Calculated properties

Within DFT-LDA, a neutral Cl monovacancy (V_{Cl}) (2-fold site) in a sheet of lithium zinc chloride (LiZnCl3) (40-atom cell) is found to have an EA of 5.5 eV.
monoclinic intermetallic Au2Cu3Al2 [C2/m, monoclinic] was studied in PET-OMAD-S (machine-learned potential), where its atomic volume equals 14 A^3/atom.